Calculated properties

an isolated pair of neutral Sb and Ba atoms (lowest electronic state found, relative to the separate atoms) was studied in scalar-relativistic r²SCAN (remark: not checked against measurements), where its interaction energy at a separation of 0.35 Å equals 10140.3 eV, its interaction energy at a separation of 0.4 Å equals 7086.9 eV, its interaction energy at a separation of 0.45 Å equals 5079.4 eV, its interaction energy at a separation of 0.5 Å equals 3734.6 eV, its interaction energy at a separation of 0.6 Å equals 2065.0 eV and its interaction energy at a separation of 0.7 Å equals 1235.5 eV.